With RPBE//rev-vdW-DF2, we obtain for hydrogen adatom layer on the aluminum-terminated Al<sub>3</sub>Ti(110) surface (1.4 nm² surface supercell) (remark: not checked against measurements) a mean formation energy per adsorbate (0.7 per nm², against H2(g)) of 0.01 eV, a mean formation energy per adsorbate (4.3 per nm², against H2(g)) of 0.02 eV, a mean formation energy per adsorbate (6.4 per nm², against H2(g)) of 0.02 eV, a mean formation energy per adsorbate (8.6 per nm², against H2(g)) of 0.01 eV, a mean formation energy per adsorbate (10.7 per nm², against H2(g)) of 0.02 eV and a mean formation energy per adsorbate (12.9 per nm², against H2(g)) of 0.02 eV. Calculations on gaseous MnI(CO)4⁻ (doublet, anion of: tetracarbonyliodomanganese) with ωB97X-D3(BJ) yield a Hirshfeld spin population on each carbonyl ligand of 0.05. With optB88-vdW//rev-vdW-DF2, we obtain for the reaction PF2* → PF* + F* on Al/Ir-terminated IrAl(110) (remark: the same calculation in rev-vdW-DF2 missed its lab check; the saddle has no imaginary mode on a rigid slab; an earlier saddle may be higher) an activation barrier from the adsorbed reactant of 0.16 eV. With r²SCAN+rVV10, we obtain for an originally pristine α-quartz SiO<sub>2</sub>(0001) siloxane surface that has adsorbed 0.7 HCl per square nanometer (surface unit cell of 1.44 nm²) (remark: a rebuilt layer, which a real surface needn't reach; from a provisional projection) a mean ICOHP of the intact back bonds to Si before the modification (surface O bonded to 1 H of the added atoms) of -8.95 eV and a mean ICOHP of the intact back bonds to Si after the modification (surface O bonded to 1 H of the added atoms) of -9.46 eV.